Simulation summary

We ran PBEsol on a Si_As center (site 1 of 5) in Ga2Al4PAs5 [Cm, #8] (1 in 15) and found that its substitution energy is 1.84 eV.
When a sheet of Ge4SSeTe2 [Pm] (1 layer) is calculated with r2SCAN (remark: doubtful), the VBM depth below vacuum is 4.62 eV.
We ran PET-OMat-S (machine-learned potential) on TiCoNi2Si2 [Pmc21, #26] and found that its cell volume per atom is 12.3 Å³ per atom.
When a M-type lutetium orthotantalate(010) slab [C2/c, #15] (5.4 Å film) is calculated with PBE, the electron affinity χ is 3.16 eV.